Computed values

Calculations on interstitial Au in diamond cubic Si in Fd-3m (charge 0, spin 1/2, about Td symmetry, nucleus: Si with 4 Si at 2.35 to 2.44 Å and 1 Au at 2.77 Å, 2.77 Å from the atom with the most spin, mean of 6 alike) with HSE06 (remark: this charge is never the stable one; probably depends on the cell's size) yield a spin-up minus spin-down electron count in the atom's Voronoi cell of 0.013 electrons, a local s-channel spin population (PAW-sphere projection) of 0.002 electrons and an atomic d spin population ρ_d (PAW sphere) of 0.002 electrons.